Calculated properties

Q: What does DFT (PBEsol) give for yttria (Y2O3) (P42/nnm)?
A: The E − E(P42/mcm) is 142.5 meV/atom.